DFT results

[r²SCAN+rVV10] orthorhombic RbAuTe [Pmma, orthorhombic] (remark: without LO-TO splitting): maximum zone-center phonon frequency (no LO-TO splitting) = 202 cm-1
[r2SCAN] tetragonal K7Li4Ca4Au4 [I4/mmm, tetragonal]: mass density = 2.78 g/cm³, energy above the lowest-energy combination of other phases = 43 meV per atom, atomisation energy per atom = 2.16 eV atom⁻¹, density of states at the Fermi energy = 0.56 per eV per atom
[r2SCAN] monoclinic BaSb2Te2S2 [P2_1/m, monoclinic]: V/N = 33.9 Å3/atom
[r2SCAN] α-bismuth tetratitanate: optical dielectric constant = 6.03, min ω_opt(Γ) = 45 cm-1, max. Gamma-point phonon frequency (incl. LO/TO splitting) = 957 cm-1, mean polar phonon frequency = 101 cm-1
[r2SCAN] trigonal PbMgTeO6 [P312, trigonal]: V/N = 11.8 Å3/atom
[r2SCAN] trigonal NaCu2S2 [P-3m1, trigonal]: minimum plasma frequency over all directions = 1.45 eV, maximum directional plasma frequency ωp,max = 3.27 eV, rms Fermi velocity = 2.84 10⁵ m/s, product of bulk resistivity and electron mean free path = 18.5 10⁻¹⁶ Ω m², ρλ along the best axis = 13.7 10⁻¹⁶ Ω m², (ρλ)_max (worst axis) = 65.4 10⁻¹⁶ Ω m²
[r2SCAN] rhombohedral Ca3Au4 [R-3, rhombohedral]: bandwidth of hyperbolic dispersion = 0.00 eV, chroma = 1, CIELAB lightness = 80, a* (CIE 1976 L*a*b*) = 1, b* = 0.00, smallest eigenvalue of the plasma frequency tensor = 3.48 eV
[r²SCAN+rVV10] tetragonal TlInAs2 [P-4m2, tetragonal]: V/N = 29.1 Å3/atom